Calculations on monoclinic InNb3O9 (P21, No. 4) with r2SCAN yield a bulk modulus of 99 GPa. Calculations on monoclinic CoCr2Se4 (C2/m, No. 12) with r2SCAN+rVV10 yield a bulk modulus of 71 GPa.